Calculations on a Si dangling bond (backed by three C) near the interface of Al2O3 on 4H-SiC(0001) (0.9 Å into the 4H-SiC from interface 1, the Si face, (0001), of 4H-SiC against Al2O3, total charge +1, reaction: Si-H → bare Si + H in a nearby bond) with HISS (remark: one path at one site in one model; the end is hardly a minimum; the same calculation in HSE06 missed its lab check) yield an energy of the final state relative to the neutral passivated site alone and a hole at the valence edge of 4H-SiC of 1.89 eV.